DFT results

When the isolated neutral H–Ne diatomic system (lowest electronic state found, relative to the separated-atom limit) is calculated with scalar-relativistic ωB97M-V (remark: not checked against measurements), the V(r = 2 Å) is 0.208 eV, the V(r = 2.2 Å) is 0.120 eV and the V(r = 2.4 Å) is 0.068 eV.
We ran DFT-r2SCAN on an O atom (bonded to 3 In and 1 Zn; 3.44 Å from the defect) at interstitial H (charge +1; as a hydroxyl; nearest metals Ga at 2.5 Å, In at 2.6 Å, In at 2.7 Å, In at 2.9 Å and Ga at 2.9 Å) in InGaZnO4 with an amorphous structure (remark: not checked against measurements; a learned potential made the glass; includes a lasting rearrangement of the glass; without the cell's charged background, about 0.2 eV higher per unit of positive charge; with the core hole its sign may differ) and found that its initial-state ΔBE(O 1s) vs. the O mean in the defect-free film is 0.42 eV and its defect-induced initial-state shift in the O 1s binding energy of the same atom is 0.01 eV.